Computed values

[DFT (LDA)] CoCu2Al4 (space group R-3m, no. 166): net magnetization = 0.00 μB/atom
[HSE12s] (100) MgSnFeF6 surface (space group C2, no. 5), 10.5 Å thin film: net magnetization = 0.44 μB/atom